Simulation summary

CHGNet 0.3.0 (machine-learned potential) run on Hf3Si2(101) (space group P4/mbm, tetragonal), film thickness 8.0 Å finished: surface energy = 1.61 J m-2